Compound, Space group, System, Method, Remark, Result
Al₂BeO₄, Fd-3m, (100)-oriented surface, DFT-r2SCAN, may be polar, surface energy 2.70 J/m^2
AlBe₂LiSe₄, I-4, temperature: 300, DFT-r2SCAN, -, "phonon thermal conductivity κph in the direction where it is highest, from the Boltzmann equation with r2SCAN at 300 K 25.10 W/mK; Tr(κL)/3 of the isotopically pure material at 300 K (BTE, r2SCAN functional) 27.90 W/mK; four-phonon contribution to the total scattering rate of heat-carrying phonons at 300 K (BTE, r2SCAN) 7.1 %; phonon mean free path at 50% cumulative lattice thermal conductivity at 300 K (BTE, r2SCAN) 165.9 nm; lattice contribution to the thermal conductivity along a at 300 K (Boltzmann transport, r2SCAN functional) 25.10 W/mK; r2SCAN lattice thermal conductivity κL in the b direction at 300 K from the phonon Boltzmann equation 25.10 W/mK"